stannite-type Cu2CdSnSe4, N substituting for Se, 1 in 16 by HSE06 hybrid DFT (remark: doubtful: it includes the strain energy of another functional's geometry) -> substitution energy 3.32 eV
HfSTe (P-3m1, trigonal), Sb substituting for Te, 1 in 8 by rVV10 (remark: doubtful) -> substitution energy 1.25 eV